rev-vdW-DF2//r²SCAN+rVV10 gives the reaction O-Hf(C5H5)(NMe2)2* + H2O2 → O-Hf(C5H5)(NMe2)(OOH)* + HNMe2 (co-reactant's ligand exchange; following O-H* + HfCp(NMe2)3 → O-Hf(C5H5)(NMe2)2* + HNMe2; the grafted Hf is bonded to one O of the surface) on α-cristobalite SiO₂(101) with single silanols (one OH per surface Si) at 4.9 per nm² (A = 1.63 nm² per surface cell) (remark: not checked against measurements) a ΔE_ads before reaction (negative if bound) of -0.72 eV, a reaction energy ΔE, separated reactants → separated products of -0.56 eV, a reaction energy from separated reactants to separated products, best site found of -0.90 eV, an energy of reaction from isolated reactants to adsorbed products, before any product desorbs of -1.10 eV and a desorption energy E_des (gaseous product) of 0.54 eV.
r²SCAN + a Boltzmann size-effect model predicts that Ta [#229] ((001)-oriented single crystal, current in the (001) plane at 90° to [100], completely diffuse boundary scattering at the surfaces) has an electrical resistivity as a 5 nm thin film at 295 K of 18.6 μΩ cm, an electrical resistivity as a 10 nm thin film at 295 K of 16.1 μΩ cm and an electrical resistivity as a 20 nm thin film at 295 K of 15.0 μΩ cm.
r²SCAN+rVV10 predicts that Ruddlesden-Popper Sr4Ti3O10 ((001) film at -3% biaxial strain, space group Cmce) (remark: not checked against measurements; the Ruddlesden-Popper cell can't hold tilts that may lower it) has a normalized projection of the VBM onto O atoms of 0.96 and a fraction of Ti character at the bottom of the conduction band of 0.95.
r²SCAN predicts that an In vacancy with added H near the interface of amorphous HfO2 on amorphous In2O3 (3.0 Å into the amorphous In2O3 from interface 1) (remark: one site in one model; a metastable level in HSE06; the glass itself may hold the carrier; includes a wider rearrangement of the stack; the same calculation in HSE06 missed its lab check) has an ε(0/-1) − E_VBM, a-In₂O₃ of 0.18 eV.
rev-vdW-DF2 predicts that SiI₂OH(a) → SiIOH(a) + I(a) on the Si-terminated (112) face of the tetragonal polymorph of WSi₂ (remark: not checked against measurements) has an energy change of the surface reaction, each species adsorbed on its own of -0.32 eV.
ωB97M-V//ωB97X-D3(BJ) predicts that the gas-phase dissociation Mg(OH)(OtBu)⁺ → Mg(OH)⁺ + OtBu (remark: not checked against measurements) has a 0 K dissociation energy of 2.71 eV.
r²SCAN on r²SCAN+rVV10 geometries predicts that a surface N atom (bonded to 2 H and Si, and to B of the adsorbate; 0.9 Å below the adsorbate-free surface's top heavy atom) beside reacted B2H6 (rearranged) on a-Si₃N₄ with 4.3 NH₂ sites and 4.3 NH sites per nm² of surface (at a coverage of 0.86/nm²) (remark: one small patch, and a learned potential made the glass; the surface is metastable, as it has a lower form; other products may be lower) has an atoms-in-molecules (AIM) charge on N in the ground state of -1.66 e and a Bader atomic charge q(N) in the core-hole final state, hole charge counted of -1.47 e.
harmonic transition-state theory on rev-vdW-DF2 gives cyclo[C(CHCH₂)CH(O)CHCHCHCH]* + O* → cyclo[C(CHCH)CH(O)CHCHCHCH]* + OH* on Ru(101̄5) (remark: this method missed its lab check on barriers) a lg(k_f/s⁻¹) at 200 °C, site-normalised, unit coverages of -2.8, a lg(k_f/s⁻¹) at 300 °C, site-normalised, unit coverages of -0.1, a lg(k_f/s⁻¹) at 400 °C, site-normalised, unit coverages of 1.8 and a common logarithm of the rate constant of the back reaction in s⁻¹ per site, at 300 °C and unit coverages of 1.1.
DD-r²SCAN predicts that the (W_Hf + Hᵢ) complex in monoclinic HfO₂ [#14] (ground-state configuration in each charge state) (remark: the supercell may bias an open shell's anisotropy; not checked against measurements) has a lowest principal value of the elastic dipole tensor for q = -1, E_F = E_VBM (positive = expansive) of 0.9 eV, a middle principal elastic dipole moment at charge -1, Fermi level at VBM (sign convention: positive expands the crystal) of 2.9 eV and a highest principal component of the elastic dipole tensor, P_max (charge state -1, Fermi level at the valence band maximum, positive for expansion of the host) of 9.1 eV.
transition-state theory on ωB97M-V//r²SCAN+rVV10 gives the reaction O-H* + AlMe2(OiPr) → O-AlMe2* + iPrOH (AlMe2(OiPr) = isopropoxodimethylaluminium) on amorphous Al₂O₃ film surface with an areal OH density of 7.2/nm² (supercell area 1.11 nm², p_gas = 10 Pa) (remark: r2SCAN+rVV10 missed its lab check on sticking probabilities; an unconfirmed saddle; one patch of a glass that a learned potential made; the slab has a lower form; with estimated vibrations) a decadic logarithm of the reaction probability per incident molecule at 250 °C of 0.0.
ωB97M(2)//PBE0-D3(BJ) predicts that the gas-phase reaction Bi(NMe2)3 + NH3 → Bi(NH2)(NMe2)2 + HNMe2 (remark: not checked against measurements) has a ΔH_298K for the reaction of 5.6 kJ mol⁻¹.
ωB97M-V/C-PCM//B3LYP-D4 predicts that the reaction in water of the OH⁻ anion with the silicon nitride model compound Si(NH₂)F₂-NHSiH₃ to break the Si–N bond (plus 3 explicit H2O, etchant conc. 1 M, proceeding associatively) (remark: this method missed its lab check) has a free energy of the pre-reaction complex with respect to the isolated reactants at 25 °C of 26.7 kJ mol⁻¹, a Gibbs free energy of the first transition state (Si-O bond formation and H transfer) relative to the separated reactants at 25 °C of 41.2 kJ mol⁻¹, a relative Gibbs energy of intermediate 1 (adduct, 25 °C, separated reactants = 0) of -47.2 kJ mol⁻¹, a G(TS2) − G(separated reactants) for H transfer at 25 °C of 4.6 kJ mol⁻¹, a ΔG(separated reactants → adduct Int2) at 25 °C of 2.7 kJ mol⁻¹ and a Gibbs free energy change from the isolated reactants to the third transition state (coupled Si-N cleavage and H transfer) at 25 °C of 5.9 kJ mol⁻¹.
LDA gives wurtzite-type Al₀.₈₃Sc₀.₁₇N containing O at 12.5% of anion sites and charge-balancing cation vacancies at 4.17% of cation sites (σ = 0, monodomain, single SQS configuration, Al₃₈Sc₈N₄₂O₆) (remark: the same calculation in r2SCAN+rVV10 missed its lab check) a 33 component of the piezoelectric strain tensor d of 18.6 pm/V, a 31 component of the piezoelectric strain tensor d of -7.3 pm/V, a 15 component of the piezoelectric strain tensor d of -3.1 pm/V and a thin-film piezoelectric coefficient d33,f along c, substrate-clamped of 10.60 pm/V.
PBE0-D3(BJ)//ωB97X-D3(BJ) gives the gas-phase dissociative electron attachment e⁻ + ZnCl(hfac) → Zn(hfac) + Cl⁻ (hfac: hexafluoroacetylacetonato) (remark: not checked against measurements) a thermochemical threshold E_th(0 K) of 0.87 eV.
r²SCAN+rVV10 gives m-Hf₀.₅Zr₀.₅O₂ (space group P21/c) with substitutional La at 3.12% and Y at 3.12% of cation sites plus charge-compensating vacancies at 1.56% of O sites (no applied stress, one SQS realization with cell contents Hf₁₅Zr₁₅LaYO₆₃) a calculated density of 7.810 g/cc and an effective IR-active phonon frequency of 337 cm-1.
LAK on r²SCAN geometries gives a Zn atom (bonded to 4 O at 1.90 to 2.35 Å) in amorphous mixed oxide of indium, gallium and zinc in the atomic proportions 4:2:3 (pristine, quenched model 4) (remark: such values missed their lab check; a learned potential made the glass) a ⁶⁷Zn quadrupolar coupling constant C_Q of 31.3 MHz.
r²SCAN+rVV10 predicts that the reaction Cl* + H* → HCl(g) (recombinative desorption) at the two atoms of one dimer (Si-Cl and Si-H) on otherwise clean Si(001)-2×1, calculated in a cell of four dimers (A = 1.18 nm² per surface cell) (remark: this method missed its lab check on barriers; no saddle was found) has an activation energy of 2.93 eV.
ωB97M-V//ωB97X-D3(BJ) predicts that gaseous XeF4 (name: xenon tetrafluoride) has a F 2p AO contribution to the excess-electron MO (optimized anion) of 65 %, a Xe 5p AO contribution to the excess-electron MO (optimized anion) of 32 % and a root-mean-square radius of the excess electron's orbital at the optimized anion geometry of 1.7 angstrom.
detailed balance with unit sticking on rev-vdW-DF2 gives surface-bound HBr on silicon-terminated Mo₃Si(110) (remark: this method missed its lab check on binding energies; some starts fell apart, so it may be short-lived) a lg(k_des/s⁻¹) at T = 200 °C of 11.2, a lg(k_des/s⁻¹) at T = 300 °C of 11.7 and a lg(k_des/s⁻¹) at T = 400 °C of 12.1.
r²SCAN predicts that an O atom (bonded to 2 In and 2 Zn; 2.66 Å from the defect) at an O vacancy holding two H (charge 0; as two H on metals; the missing O was bonded to 1 In and 3 Zn; nearest metals Zn at 1.9 Å, Zn at 1.9 Å, In at 2.1 Å, Zn at 2.2 Å and In at 3.6 Å) in amorphous mixed oxide of indium, gallium and zinc in the atomic proportions 5:1:6 (remark: such values missed their lab check; a learned potential made the glass) has a ¹⁷O C_Q of 1.40 MHz and an EFG tensor asymmetry of 0.12.
RPBE + transition-state theory with r²SCAN vibrations gives Al1 Cu1 [#12] (0.2 at.% Al-rich, unit cell with β = 125°) (remark: the same calculation in r2SCAN missed its lab check on diffusion in compounds; leaves out a mechanism that could be faster; a lower path may exist) a -d ln D/d(1/k_BT) at 300 °C, D being the net-transport (not tracer) diffusivity of Cu along b of 1.24 eV, a log10 D_Cu (cm²/s) at 100 °C, ∥ b, net transport, not tracer of -19.8, a log10 D_Cu (cm²/s) at 300 °C, ∥ b, net transport, not tracer of -13.9 and a log10 D_Cu (cm²/s) at 400 °C, ∥ b, net transport, not tracer of -12.3.
rev-vdW-DF2 gives an adlayer of CH₃C on Si-terminated IrSi(011) (axes b < a < c) (in-plane cell area 1.57 nm²) (remark: the surface itself rearranges; lies above a mixture of thinner and denser layers in rev-vdW-DF2) a surface work function at 8.3 adsorbates/nm² of 3.58 eV and a layer-averaged Bader charge of the adsorbates at a surface density of 8.3 nm⁻² of -0.93 e.
ωB97M-V/C-PCM//B3LYP-D4 gives Si–O bond cleavage by aqueous HF₂⁻ in the low-k organosilicate cluster model Si(CH₃)(OH)₂-OH (3 extra explicit H2O, [etchant] = 1 M, associative alternative to the lowest pathway found) (remark: this method missed its lab check) an activation free energy at 25 °C (largest rise from the reactants or any earlier minimum) of 66.5 kJ mol⁻¹.
r²SCAN+rVV10 predicts that the band of the O-H stretch of hydrogen-bonded OH bonded to Si (12 modes per cell) on OH-terminated 4H-SiC(0001) (one OH per surface Si atom) (in-plane cell area of 1.0 nm²) (remark: an idealized termination) has a mean internuclear distance r of the bonds taking part in the stretch of 0.971 angstrom, an axial component of the bond's Cartesian interatomic force constant of 45.4 eV/Å² and a HB length (H...O) of 2.14 angstrom.